DFT results

crystal  case  functional  remark  initial-state Hf 4f binding-energy shift caused by the defect (one atom 3.3 Å from the defect's centre) [eV]  initial-state O 1s binding-energy shift caused by the defect (one atom 3.4 Å from the defect's centre) [eV]  initial-state Hf 4f binding-energy shift caused by the defect (one atom 3.5 Å from the defect's centre) [eV]  initial-state O 1s binding-energy shift caused by the defect (one atom 3.7 Å from the defect's centre) [eV]
amorphous HfO₂ on an amorphous InGaZnO₄ substrate  interstitial O (charge -2; 5.8 Å into the amorphous HfO2 from the interface; nearest its centre are O at 0.0 Å, Hf at 2.0 Å and Hf at 2.0 Å) in a stack  PBEsol on HSE06 geometries  atoms' shifts narrowly missed their lab check; one small model of the interface; includes a wider rearrangement of the stack; atoms move off their sites  0.05  -0.18  -0.58  -0.64